Ga2Te5 (I4/m), Ru substituting for Ga, 1 in 8 by PBEsol (remark: doubtful: this method may have relaxed the cell to another structure than the given one) → substitutional energy 2.1 eV
Ag3Au8In2 (Cmmm, #65) by OFR2 (remark: doubtful: it includes the strain energy of another functional's geometry) → E_f -0.1 eV atom⁻¹
K3TaSe2Po2 (Fmm2), I substituting for Po, 1 in 8 by DSH → theoretical HOMO-LUMO gap 1.951 eV, net μ_spin per cell 1 μB, largest local magnetic moment (spin contribution) 0.590 μB
AsGa3InP3 (R3m, #160), (11-20) face, 7.9 Å thin film by HSE06 → ionization potential (IP) 5.7 eV
Si2CGe (C2/m) by PBEsol → E_f 0.4 eV atom⁻¹
Al5Co (P-3m1, #164), Ge_Al (site 2 of 3), substitution level 1/20 by PBEsol → unit-cell parameter a 2.801 Å, c-axis length 13.03 Å, average bond length at the dopant site (3 nearest neighbors) 2.399 Å, change in average atomic volume 0.055 %
Zn2ZrGe2 (Cmcm), (001) surface, 3.8 Å film by HISS (remark: doubtful) → D(E) averaged from about 0.2 eV below to about 0.2 eV above E_F 0.360 states/eV per atom
Fe2GeMnN (I4/mcm, #140) by MACE-MPA-0 (machine-learned potential) (remark: not the ground state) → E_f -0.2 eV atom⁻¹
AgCu2PSe4 (I-42m, #121), (100) face, 14.3 Å thin film by N12-SX → electron affinity (EA) 4.0 eV
NiP2Zr2 (P6_3/mmc, #194), (11-20) face, 5.6 Å thin film by HSE06 → D(E) averaged from about 0.2 eV below to about 0.2 eV above E_F 0.366 states/eV per atom
CdZn2Te3 (Imm2) by bond-order (force field) → bulk elastic modulus 49 GPa
GaNb4Sb2 (I4/mcm, #140), (101) face, 8.9 Å thin film by r2SCAN → surface formation energy 1.8 J m-2